With r²SCAN+rVV10, we obtain for gallium arsenide (GaAs) (P4_2/mnm, #136) a specific heat capacity at constant volume c_V (T = 298 K) of 0.321 J/(g K).
Calculations on Ca2NNbO3 (Cmc2_1, #36) with r²SCAN yield a specific heat capacity at constant volume c_V (T = 298 K) of 0.580 J/(g K).